{"compound": "V0.75Cr0.25B2", "space_group": "P6/mmm", "system": "random alloy", "method": "r2SCAN meta-GGA", "mixing energy per atom (ΔE_mix) [meV per atom]": 7.5, "solid-solution interaction parameter W [eV per shared site]": 0.120, "ρ_calc [g/cm3]": 5.18, "excess volume relative to Vegard's law [%]": 0.2}
{"compound": "Cu₂Ge₀.₂₆₇Sn₀.₇₃₃Te₃", "space_group": "Imm2", "system": "random solid solution", "method": "r2SCAN+rVV10", "mixing energy per atom (ΔE_mix) [meV per atom]": 1.6, "solid-solution interaction parameter W [eV per shared site]": 0.050, "ρ_calc [g/cm3]": 6.16, "excess volume relative to Vegard's law [%]": -0.1}
{"compound": "Sr₄Hf₀.₂₈₆Ti₂.₇₁₄O₁₀", "space_group": "I4/mmm", "system": "random solid solution", "method": "r2SCAN meta-GGA", "mixing energy per atom (ΔE_mix) [meV per atom]": 2.9, "solid-solution interaction parameter W [eV per shared site]": 0.189, "ρ_calc [g/cm3]": 5.28, "excess volume relative to Vegard's law [%]": 0.1}
{"compound": "CdSn0.35Si0.65As2", "space_group": "I-42d", "system": "random alloy", "method": "r2SCAN+rVV10", "mixing energy per atom (ΔE_mix) [meV per atom]": 9.5, "solid-solution interaction parameter W [eV per shared site]": 0.167, "ρ_calc [g/cm3]": 5.32, "excess volume relative to Vegard's law [%]": 0.0}
{"compound": "La₀.₁₂₅Bi₁.₈₇₅S₃", "space_group": "Pnma", "system": "random solid solution", "method": "r2SCAN+rVV10", "mixing energy per atom (ΔE_mix) [meV per atom]": 3.2, "solid-solution interaction parameter W [eV per shared site]": 0.136, "ρ_calc [g/cm3]": 6.69, "excess volume relative to Vegard's law [%]": 0.0}
{"compound": "Ca₀.₇₅Y₀.₂₅TiO₃", "space_group": "Pnma", "system": "random solid solution", "method": "r2SCAN+U", "mixing energy per atom (ΔE_mix) [meV per atom]": -4.2, "solid-solution interaction parameter W [eV per shared site]": -0.111, "spin magnetisation per atom [μB/atom]": 0.05, "ρ_calc [g/cm3]": 4.36, "excess volume relative to Vegard's law [%]": 0.1}
{"compound": "Ag₀.₁₂₅Cd₀.₈₇₅S", "space_group": "P6₃mc", "system": "random solid solution", "method": "r2SCAN+rVV10", "mixing energy per atom (ΔE_mix) [meV per atom]": 23.1, "solid-solution interaction parameter W [eV per shared site]": 0.422, "ρ_calc [g/cm3]": 4.83, "excess volume relative to Vegard's law [%]": 0.3}
{"compound": "MgSiAs₀.₇₃₃P₁.₂₆₇", "space_group": "I4̄2d", "system": "random solid solution", "method": "r2SCAN meta-GGA", "mixing energy per atom (ΔE_mix) [meV per atom]": 4.1, "solid-solution interaction parameter W [eV per shared site]": 0.036, "ρ_calc [g/cm3]": 2.80, "excess volume relative to Vegard's law [%]": -0.1}
{"compound": "Ni₀.₇₅Zn₀.₂₅Cr₂O₄", "space_group": "Fd3̄m", "system": "random solid solution", "method": "r2SCAN+U", "mixing energy per atom (ΔE_mix) [meV per atom]": 0.7, "solid-solution interaction parameter W [eV per shared site]": 0.028, "ρ_calc [g/cm3]": 5.25, "excess volume relative to Vegard's law [%]": 0.1}
{"compound": "Zr₀.₁₅Mo₀.₈₅S₂", "space_group": "R3m", "system": "random solid solution", "method": "r2SCAN+rVV10", "mixing energy per atom (ΔE_mix) [meV per atom]": 47.2, "solid-solution interaction parameter W [eV per shared site]": 1.111, "spin magnetisation per atom [μB/atom]": 0.02, "ρ_calc [g/cm3]": 4.78, "excess volume relative to Vegard's law [%]": -1.2}
{"compound": "PbS₀.₆₂₂Se₀.₃₇₈", "space_group": "Fm3̄m", "system": "random solid solution", "method": "r2SCAN+rVV10", "mixing energy per atom (ΔE_mix) [meV per atom]": 5.4, "solid-solution interaction parameter W [eV per shared site]": 0.046, "ρ_calc [g/cm3]": 7.83, "excess volume relative to Vegard's law [%]": 0.1}
{"compound": "Cd₀.₃₇₅Ge₀.₆₂₅Se", "space_group": "Pnma", "system": "random solid solution", "method": "r2SCAN+rVV10", "remark": "The cell didn't keep the structure that is given, since its atoms moved up to 3.0 Å from their sites and it was strained by 4%, so its values are those of a distorted form", "mixing energy per atom (ΔE_mix) [meV per atom]": 64.5, "solid-solution interaction parameter W [eV per shared site]": 0.550, "ρ_calc [g/cm3]": 5.50, "excess volume relative to Vegard's law [%]": -1.8}
{"compound": "Au₀.₂₅Ta₀.₇₅", "space_group": "Im3̄m", "system": "random solid solution", "method": "r2SCAN meta-GGA", "mixing energy per atom (ΔE_mix) [meV per atom]": -2.9, "solid-solution interaction parameter W [eV per shared site]": -0.016, "ρ_calc [g/cm3]": 17.31, "excess volume relative to Vegard's law [%]": -1.1}
{"compound": "In₀.₂₆₇Ge₀.₇₃₃Te", "space_group": "Fm3̄m", "system": "random solid solution", "method": "r2SCAN+rVV10", "remark": "The cell didn't keep the structure that is given, since the atoms of one kind of site moved 0.13 Å together, so its values are those of a distorted form", "mixing energy per atom (ΔE_mix) [meV per atom]": 3.1, "solid-solution interaction parameter W [eV per shared site]": 0.032, "ρ_calc [g/cm3]": 6.32, "excess volume relative to Vegard's law [%]": 2.6}
{"compound": "Ba0.369Ca0.631O", "space_group": "Fm-3m", "system": "random alloy", "method": "r2SCAN meta-GGA", "mixing energy per atom (ΔE_mix) [meV per atom]": 104.1, "solid-solution interaction parameter W [eV per shared site]": 0.894, "ρ_calc [g/cm3]": 4.60, "excess volume relative to Vegard's law [%]": 1.8}
{"compound": "Y₀.₅₃₃La₀.₄₆₇Ir₃B₂", "space_group": "P6/mmm", "system": "random solid solution", "method": "r2SCAN meta-GGA", "mixing energy per atom (ΔE_mix) [meV per atom]": 5.1, "solid-solution interaction parameter W [eV per shared site]": 0.123, "ρ_calc [g/cm3]": 14.44, "excess volume relative to Vegard's law [%]": 0.1}
{"compound": "Zr₂.₂₅Ta₀.₇₅AlC₂", "space_group": "P6₃/mmc", "system": "random solid solution", "method": "r2SCAN meta-GGA", "mixing energy per atom (ΔE_mix) [meV per atom]": -6.0, "solid-solution interaction parameter W [eV per shared site]": -0.064, "ρ_calc [g/cm3]": 7.14, "excess volume relative to Vegard's law [%]": -0.5}
{"compound": "Cu2ZnSi0.625Sn0.375S4", "space_group": "Pmn21", "system": "random alloy", "method": "r2SCAN meta-GGA", "mixing energy per atom (ΔE_mix) [meV per atom]": 7.6, "solid-solution interaction parameter W [eV per shared site]": 0.261, "ρ_calc [g/cm3]": 4.27, "excess volume relative to Vegard's law [%]": 0.0}
{"compound": "Ru₀.₀₈₃Bi₁.₉₁₇Te₃", "space_group": "R3̄m", "system": "random solid solution", "method": "r2SCAN+rVV10", "mixing energy per atom (ΔE_mix) [meV per atom]": 10.5, "solid-solution interaction parameter W [eV per shared site]": 0.656, "spin magnetisation per atom [μB/atom]": 0.02, "ρ_calc [g/cm3]": 7.61, "excess volume relative to Vegard's law [%]": 0.3}
{"compound": "V₀.₅Mo₀.₅B", "space_group": "Cmcm", "system": "random solid solution", "method": "r2SCAN meta-GGA", "mixing energy per atom (ΔE_mix) [meV per atom]": -7.5, "solid-solution interaction parameter W [eV per shared site]": -0.060, "ρ_calc [g/cm3]": 7.24, "excess volume relative to Vegard's law [%]": 0.5}
{"compound": "AgAl₀.₉In₀.₁O₂", "space_group": "R3̄m", "system": "random solid solution", "method": "r2SCAN meta-GGA", "mixing energy per atom (ΔE_mix) [meV per atom]": 17.6, "solid-solution interaction parameter W [eV per shared site]": 0.783, "ρ_calc [g/cm3]": 6.43, "excess volume relative to Vegard's law [%]": -0.1}
{"compound": "Ga₀.₇₅₄Al₀.₂₄₆P", "space_group": "F4̄3m", "system": "random solid solution", "method": "r2SCAN meta-GGA", "mixing energy per atom (ΔE_mix) [meV per atom]": 2.1, "solid-solution interaction parameter W [eV per shared site]": 0.023, "ρ_calc [g/cm3]": 3.68, "excess volume relative to Vegard's law [%]": 0.0}
{"compound": "CuSc₀.₉Al₀.₁O₂", "space_group": "P6₃/mmc", "system": "random solid solution", "method": "r2SCAN meta-GGA", "mixing energy per atom (ΔE_mix) [meV per atom]": 15.1, "solid-solution interaction parameter W [eV per shared site]": 0.669, "ρ_calc [g/cm3]": 4.64, "excess volume relative to Vegard's law [%]": 0.0}
{"compound": "GaSe0.625S0.375", "space_group": "P63/mmc", "system": "random alloy", "method": "r2SCAN+rVV10", "mixing energy per atom (ΔE_mix) [meV per atom]": 4.4, "solid-solution interaction parameter W [eV per shared site]": 0.037, "ρ_calc [g/cm3]": 4.63, "excess volume relative to Vegard's law [%]": 0.4}